Simulation summary

LAK on r2SCAN geometries predicts that a Ga atom (neighbours O at 1.89, 1.89, 1.92 and 2.01 Å; H at 1.75 Å; nearest metal Ga at 2.95 Å; 1.75 Å from the defect) at interstitial H (charge -1; as H on metal; nearest metals Ga at 1.8 Å, In at 2.0 Å, Zn at 2.3 Å, Ga at 2.9 Å and In at 3.2 Å) in amorphous InGaZnO₄ (a-InGaZnO₄) (remark: such values missed their lab check; a learned potential made the glass; usually not the lowest form at this charge; includes a lasting rearrangement of the glass) has a ⁷¹Ga quadrupole coupling C_Q (eQV_zz/h) of 16.1 MHz and an electric field gradient asymmetry parameter of 0.21.
LAK on r2SCAN geometries predicts that a Ga atom (bonded to 4 O at 1.83 to 1.99 Å) in amorphous In-Ga-Zn oxide (In:Ga:Zn = 1:3:6) (defect-free, quenched sample 3) (remark: such values missed their lab check; a learned potential made the glass) has a ⁷¹Ga quadrupole coupling C_Q (eQV_zz/h) of 24.4 MHz.
LAK on r2SCAN geometries predicts that a Ga atom (bonded to 4 O at 1.79 to 1.90 Å) in non-crystalline In–Ga–Zn oxide with [In]:[Ga]:[Zn] = 2:1:1 (melt-quench model no. 7, without defects) (remark: such values missed their lab check; a learned potential made the glass) has a ⁷¹Ga quadrupole coupling C_Q (eQV_zz/h) of -16.0 MHz.
LAK on r2SCAN geometries predicts that a Ga atom (neighbours O at 1.82, 1.83 and 1.85 Å; H at 1.67 Å; nearest metal Zn at 2.97 Å; 1.67 Å from the defect) at an O vacancy holding one H (charge -1; as H on metal; the missing O was bonded to 1 Ga and 2 Zn; nearest metals Ga at 1.8 Å, Zn at 2.0 Å, Zn at 2.6 Å, Zn at 3.2 Å and Zn at 3.7 Å) in non-crystalline In–Ga–Zn oxide with [In]:[Ga]:[Zn] = 1:1:2 (remark: such values missed their lab check; a learned potential made the glass; it may ionize in a larger cell; metals trap two of the electrons, and in HSE06 such forms are almost never as stable as charge +1; includes a lasting rearrangement of the glass; the sign means little, as η is near 1) has a ⁷¹Ga quadrupole coupling C_Q (eQV_zz/h) of -11.5 MHz and an electric field gradient asymmetry parameter of 0.89.
r²SCAN predicts that a Ga atom (bonded to 4 O at 1.81 to 1.89 Å) (the highest in coupling of 3 such) in amorphous In-Ga-Zn oxide (In:Ga:Zn = 1:2:1) (defect-free, quenched sample 4) (remark: such values missed their lab check; a learned potential made the glass) has a ⁷¹Ga quadrupole coupling C_Q (eQV_zz/h) of 18.7 MHz and an electric field gradient asymmetry parameter of 0.03.
HSE06 on r2SCAN geometries predicts that a Ga atom (bonded to 4 O; 3.83 Å from the defect) at an O vacancy holding one H (charge -1; as H on metal; the missing O was bonded to 3 Ga; nearest metals Ga at 1.7 Å, Ga at 1.9 Å, Ga at 2.3 Å, Ga at 3.4 Å and Ga at 3.6 Å) in amorphous Ga2O3 (remark: such values missed their lab check; a learned potential made the glass; metals trap two of the electrons, and in HSE06 such forms are almost never as stable as charge +1) has a ⁷¹Ga quadrupole coupling C_Q (eQV_zz/h) of 24.4 MHz.
LAK on r2SCAN geometries predicts that a Ga atom (bonded to 5 O and 1 H; to 4 O without the defect; 1.81 Å from the defect) at interstitial H (charge -1; as H on metal; nearest metals Ga at 1.5 Å, Ga at 1.8 Å, Ga at 3.0 Å, Ga at 3.1 Å and Ga at 3.2 Å) in amorphous Ga-Zn oxide (Ga:Zn = 5:1) (remark: such values missed their lab check; a learned potential made the glass; usually not the lowest form at this charge) has a ⁷¹Ga quadrupole coupling C_Q (eQV_zz/h) of -10.8 MHz.
HSE06 on r2SCAN geometries gives a Ga atom (bonded to 4 O; 3.97 Å from the defect) at interstitial H (charge +1; as a hydroxyl; nearest metals Ga at 2.3 Å, Ga at 2.3 Å, Ga at 2.5 Å, Ga at 2.9 Å and In at 3.2 Å) in amorphous In-Ga oxide (In:Ga = 1:1) (remark: such values missed their lab check; a learned potential made the glass; the sign means little, as η is near 1) a ⁷¹Ga quadrupole coupling C_Q (eQV_zz/h) of 12.1 MHz.
r²SCAN predicts that a Ga atom (bonded to 4 O; 3.43 Å from the defect) at an O vacancy holding one H (charge +1; as H on metal; the missing O was bonded to 1 In and 3 Zn; nearest metals Zn at 1.9 Å, Zn at 1.9 Å, Zn at 1.9 Å, In at 2.4 Å and Zn at 3.4 Å) in non-crystalline In–Ga–Zn oxide with [In]:[Ga]:[Zn] = 1:1:4 (remark: such values missed their lab check; a learned potential made the glass) has a ⁷¹Ga quadrupole coupling C_Q (eQV_zz/h) of -10.5 MHz and an electric field gradient asymmetry parameter of 0.85.
HSE06 on r2SCAN geometries gives a Ga atom (bonded to 5 O at 1.91 to 2.02 Å) in amorphous ternary oxide containing indium and gallium in a mole ratio of 1 to 5 (melt-quench model no. 2, without defects) (remark: such values missed their lab check; a learned potential made the glass) a ⁷¹Ga quadrupole coupling C_Q (eQV_zz/h) of 15.4 MHz.
r²SCAN gives a Ga atom (bonded to 4 O; 2.65 Å from the defect) at interstitial H (charge +1; as a hydroxyl; nearest metals Ga at 2.3 Å, Zn at 2.5 Å, In at 2.5 Å, Ga at 2.6 Å and Zn at 2.9 Å) in non-crystalline In–Ga–Zn oxide with [In]:[Ga]:[Zn] = 2:1:2 (remark: such values missed their lab check; a learned potential made the glass) a ⁷¹Ga quadrupole coupling C_Q (eQV_zz/h) of 17.9 MHz and an electric field gradient asymmetry parameter of 0.71.
r²SCAN gives a Ga atom (bonded to 5 O; 3.36 Å from the defect) at interstitial H (charge +1; as a hydroxyl; nearest metals In at 2.6 Å, In at 2.6 Å, In at 2.9 Å, In at 3.2 Å and Ga at 3.4 Å) in amorphous ternary oxide containing indium and gallium in a mole ratio of 2 to 1 (remark: such values missed their lab check; a learned potential made the glass) a ⁷¹Ga quadrupole coupling C_Q (eQV_zz/h) of 8.7 MHz and an electric field gradient asymmetry parameter of 0.10.
HSE06 on r2SCAN geometries predicts that a Ga atom (bonded to 4 O and 1 H; to 5 O without the defect; 1.73 Å from the defect) at an O vacancy holding two H (charge 0; as two H on metals; the missing O was bonded to 1 In, 1 Ga and 2 Zn; nearest metals Zn at 1.9 Å, Ga at 1.9 Å, Zn at 2.2 Å, In at 2.8 Å and Ga at 3.4 Å) in non-crystalline In–Ga–Zn oxide with [In]:[Ga]:[Zn] = 3:1:2 (remark: such values missed their lab check; a learned potential made the glass) has a ⁷¹Ga quadrupole coupling C_Q (eQV_zz/h) of 10.4 MHz.
HSE06 on r2SCAN geometries predicts that a Ga atom (bonded to 5 O; 3.71 Å from the defect) at an O vacancy (charge 0; the missing O was bonded to 2 In, 1 Ga and 1 Zn; nearest metals In at 1.8 Å, In at 1.9 Å, Ga at 2.2 Å, Zn at 2.5 Å and Ga at 3.6 Å) in non-crystalline In–Ga–Zn oxide with [In]:[Ga]:[Zn] = 1:3:2 (remark: such values missed their lab check; a learned potential made the glass) has a ⁷¹Ga quadrupole coupling C_Q (eQV_zz/h) of 16.9 MHz.
r²SCAN gives a Ga atom (bonded to 4 O; 3.64 Å from the defect) at an O vacancy (charge 0; the missing O was bonded to 2 Ga and 2 Zn; nearest metals Ga at 1.4 Å, Ga at 1.6 Å, Zn at 2.1 Å, Zn at 2.6 Å and Ga at 3.4 Å) in amorphous ternary oxide containing gallium and zinc in a mole ratio of 2 to 1 (remark: such values missed their lab check; a learned potential made the glass) a ⁷¹Ga quadrupole coupling C_Q (eQV_zz/h) of 17.4 MHz and an electric field gradient asymmetry parameter of 0.59.
HSE06 on r2SCAN geometries predicts that a Ga atom (bonded to 4 O; 2.67 Å from the defect) at an O vacancy (charge +2; the missing O was bonded to 1 Ga and 2 Zn; nearest metals Zn at 2.4 Å, Zn at 2.5 Å, Ga at 2.7 Å, In at 2.9 Å and Ga at 3.4 Å) in amorphous In-Ga-Zn oxide (In:Ga:Zn = 5:1:3) (remark: such values missed their lab check; a learned potential made the glass) has a ⁷¹Ga quadrupole coupling C_Q (eQV_zz/h) of 14.2 MHz.
r²SCAN gives a Ga atom (bonded to 5 O at 1.89 to 2.01 Å) in amorphous ternary oxide containing gallium and zinc in a mole ratio of 1 to 1 (melt-quench model no. 2, without defects) (remark: such values missed their lab check; a learned potential made the glass) a ⁷¹Ga quadrupole coupling C_Q (eQV_zz/h) of 22.8 MHz and an electric field gradient asymmetry parameter of 0.22.
HSE06 on r2SCAN geometries predicts that a Ga atom (bonded to 4 O; 3.22 Å from the defect) at interstitial H (charge -1; as a hydroxyl; nearest metals Zn at 2.3 Å, Ga at 2.5 Å, Zn at 2.6 Å, In at 2.8 Å and Zn at 2.9 Å) in amorphous In-Ga-Zn oxide (In:Ga:Zn = 4:2:3) (remark: such values missed their lab check; a learned potential made the glass; it may ionize in a larger cell; metals trap two of the electrons, and in HSE06 such forms are almost never as stable as charge +1; includes a lasting rearrangement of the glass) has a ⁷¹Ga quadrupole coupling C_Q (eQV_zz/h) of 10.3 MHz.
r²SCAN predicts that a Ga atom (neighbours O at 1.87, 1.89 and 1.89 Å; H at 1.53 Å; nearest metal In at 3.00 Å; 1.53 Å from the defect) at interstitial H (charge -1; as H on metal; nearest metals Ga at 1.5 Å, In at 2.3 Å, In at 2.5 Å, In at 3.3 Å and Ga at 3.4 Å) in amorphous In-Ga oxide (In:Ga = 3:1) (remark: such values missed their lab check; a learned potential made the glass; usually not the lowest form at this charge; includes a lasting rearrangement of the glass) has a ⁷¹Ga quadrupole coupling C_Q (eQV_zz/h) of -19.4 MHz and an electric field gradient asymmetry parameter of 0.73.
r²SCAN gives a Ga atom (bonded to 5 O; 2.41 Å from the defect) at interstitial H (charge -1; as a hydroxyl; nearest metals Ga at 2.4 Å, In at 2.5 Å, In at 2.8 Å, Ga at 2.9 Å and Ga at 3.0 Å) in amorphous ternary oxide containing indium and gallium in a mole ratio of 1 to 2 (remark: such values missed their lab check; a learned potential made the glass; it may ionize in a larger cell; metals trap two of the electrons, and in HSE06 such forms are almost never as stable as charge +1) a ⁷¹Ga quadrupole coupling C_Q (eQV_zz/h) of -21.1 MHz and an electric field gradient asymmetry parameter of 0.68.
HSE06 on r2SCAN geometries gives a Ga atom (bonded to 4 O; 2.73 Å from the defect) at interstitial H (charge +1; as a hydroxyl; nearest metals In at 2.6 Å, Ga at 2.6 Å, In at 2.7 Å, Ga at 2.7 Å and Ga at 3.0 Å) in non-crystalline In–Ga–Zn oxide with [In]:[Ga]:[Zn] = 2:2:1 (remark: such values missed their lab check; a learned potential made the glass) a ⁷¹Ga quadrupole coupling C_Q (eQV_zz/h) of -13.1 MHz.
HSE06 on r2SCAN geometries predicts that a Ga atom (bonded to 4 O; 3.86 Å from the defect) at interstitial H (charge -1; as H on metal; nearest metals Zn at 1.7 Å, In at 1.9 Å, In at 3.0 Å, In at 3.3 Å and Ga at 3.4 Å) in non-crystalline In–Ga–Zn oxide with [In]:[Ga]:[Zn] = 3:1:1 (remark: such values missed their lab check; a learned potential made the glass; usually not the lowest form at this charge) has a ⁷¹Ga quadrupole coupling C_Q (eQV_zz/h) of 20.9 MHz.